Compound, Symmetry, Method, Heat of formation [eV per atom]
TiTaRuCo, P4mm, DFT-PBE, -0.40
Si2GeSn, #160, DFT-PBE, 0.13